{"compound": "CsTiTeSe", "space_group": "Cc", "method": "PBEsol+DMFT", "largest long-lived d-shell local moment in the paramagnetic state [μB]": 0.748, "maximum short-time (τ = 0) d-shell moment [μB]": 1.616, "QP mass enhancement": 2.271}
{"compound": "RuIr2Si2", "space_group": "P-3m1", "method": "DFT-HSE06", "density of electronic states g(E) within roughly 0.2 eV on either side of the Fermi level [states/eV per atom]": 0.353}
{"compound": "FeGeO3 clinopyroxene", "space_group": "C2/c", "method": "r²SCAN+rVV10", "net magnetization [μB/atom]": 0.80}
{"compound": "Ti3Mo13", "space_group": "Amm2", "system": "Hf substituting for Ti (next to 12 Mo and 2 Ti), 1 in 6", "method": "DFT-PBEsol", "density of electronic states g(E) within roughly 0.4 eV on either side of the Fermi level [states/eV per atom]": 0.609}
{"compound": "Ba2Se3", "space_group": "I4_1md", "system": "substitutional Cl on the Se site (Cl_Se) (5-fold site), 1 of 18 replaced", "method": "DFT-PBEsol", "remark": "doubtful: it relaxed to a cell whose proportions differ from the given one's by over 8%", "calculated width of the largest electronic gap close to EF [eV]": 0.644, "calculated occupied-unoccupied gap [eV]": 0.000}
{"compound": "Nb3Al5", "space_group": "P4/mmm", "method": "WC", "density of electronic states g(E) within roughly 0.4 eV on either side of the Fermi level [states/eV per atom]": 0.454}
{"compound": "SrCaNF", "space_group": "R3m", "method": "DFT-HSE06", "mean atomic volume [Å³ per atom]": 17.2}
{"compound": "Mn4FeRh7Si4", "space_group": "P-43m", "method": "DFT-PBEsol", "heat of formation [eV atom⁻¹]": -0.55}
{"compound": "Ti3Nb3Rh4Cu4Al2", "space_group": "Fmm2", "method": "PET-OMAD-S (machine-learned potential)", "transverse sound velocity vt of the polycrystalline aggregate [km/s]": 2.414, "elastic-constant Debye temperature TD [K]": 332.1}
{"compound": "Pt3Te8", "space_group": "R-3", "method": "DFT-PBEsol", "density of electronic states g(E) within roughly 0.4 eV on either side of the Fermi level [states/eV per atom]": 0.512}
{"compound": "Ca2RuAg3O6", "space_group": "C2/m", "system": "substitutional Zn on the Ag site (Zn_Ag) (3-fold site), 1 of 9 replaced", "method": "DFT-r2SCAN", "remark": "not the ground state", "calculated width of the largest electronic gap close to EF [eV]": 0.376, "calculated occupied-unoccupied gap [eV]": 0.000}
{"compound": "Cd5HgS3Se3", "space_group": "P3m1", "method": "DFT-HSE06", "calculated width of the largest electronic gap close to EF [eV]": 1.052, "calculated occupied-unoccupied gap [eV]": 1.052}
{"compound": "SrAu4Zn6", "space_group": "P-6m2", "system": "neutral Zn vacancy (11-fold site), 33-atom cell, from the pure elements", "method": "DFT-PBEsol", "formation enthalpy [eV]": 0.94}
{"compound": "Hf4FePt", "space_group": "P4/mcc", "system": "substitutional Al on the Fe site (Al_Fe), 1 of 4 replaced", "method": "DFT-HSE06", "substitution energy E_sub [eV]": -0.80}
{"compound": "CaIrSn(100)", "space_group": "P4/nmm", "system": "film 6.6 angstroms in thickness", "method": "DFT (LDA)", "remark": "doubtful: it includes the strain energy of another functional's geometry", "specific surface energy [J/m2]": 1.21}
{"compound": "Tb2Fe2CSi2(010)", "space_group": "C2/m", "system": "film 7.8 angstroms in thickness", "method": "DFT-PBEsol", "net magnetization [μB/atom]": 1.82}
{"compound": "HfFe2Al", "space_group": "Immm", "method": "optB88-vdW", "net magnetization [μB/atom]": 0.21}
{"compound": "RbO2", "space_group": "C2/c", "method": "DFT-r2SCAN", "density of electronic states g(E) within roughly 0.2 eV on either side of the Fermi level [states/eV per atom]": 1.701}
{"compound": "SrNbIr", "space_group": "P4/nmm", "system": "(100) surface, 6.8 Å film", "method": "MS-PBEl", "density of electronic states g(E) within roughly 0.2 eV on either side of the Fermi level [states/eV per atom]": 1.381}
{"compound": "Nb3CoRu2Si3", "space_group": "Amm2", "method": "rSCAN", "remark": "doubtful: it includes the strain energy of another functional's geometry", "heat of formation [eV atom⁻¹]": -0.64}
{"compound": "Pt2CuAl6", "space_group": "Immm", "system": "neutral Al-on-Cu antisite (Al_Cu), 36-atom host supercell", "method": "r²SCAN+D3(BJ)", "remark": "doubtful", "density of electronic states g(E) within roughly 0.4 eV on either side of the Fermi level [states/eV per atom]": 0.362}
{"compound": "GaAlAs2", "space_group": "P3m1", "method": "optB88-vdW", "calculated width of the largest electronic gap close to EF [eV]": 0.799, "calculated occupied-unoccupied gap [eV]": 0.799}
{"compound": "Pt8Ga", "space_group": "I4/mmm", "system": "substitutional Ni on the Pt site (Ni_Pt) (next to 2 Ga and 10 Pt), 1 of 24 replaced", "method": "SevenNet-l3i5 (machine-learned potential)", "substitution energy E_sub [eV]": 0.01}
{"compound": "VMoRu", "space_group": "P4/nmm", "method": "DFT-PBEsol", "heat of formation [eV atom⁻¹]": -0.10}